K2BrF8 (C2/m); DFT-HSE06; maximum absolute local magnetic moment on F (atomic-sphere integration) 0.48 μB
LT-TbTiGe; DFT-r2SCAN; average QTAIM charge of Tb 1.36 e; average QTAIM charge of Ti 0.78 e; average QTAIM charge of Ge -2.15 e
CsRb2UF6 (R3); r2SCAN+U; average QTAIM charge of Cs 0.92 e; average QTAIM charge of Rb 0.90 e; average QTAIM charge of U 2.33 e; average QTAIM charge of F -0.84 e
Hf2Be17 (No. 194); DFT-r2SCAN; cell volume per atom 9.2 Å³/atom
Y2MgPt3Ge4 (No. 115); DFT-r2SCAN; average interband ε₂ between 800 and 2500 nm 29
Mn2CoSn (No. 44); DFT-r2SCAN; average Bader volume of Mn 13.0 Å3; average Bader volume of Co 14.4 Å3; average Bader volume of Sn 20.0 Å3
Fe2CoAl4 (I4/mmm); DFT-r2SCAN (remark: metallic, and in good metals electrons carry most of the heat); B/G 1.43; longitudinal elastic wave velocity (vl) 6.69 km s⁻¹; vt 4.03 km s⁻¹; average sound speed v_avg 4.45 km s⁻¹; θD 557 K; lower limit of lattice thermal conductivity 1.4 W/mK
Hf2TiNi2Pd2As4 (No. 6); DFT-r2SCAN; cell volume per atom 16.5 Å³/atom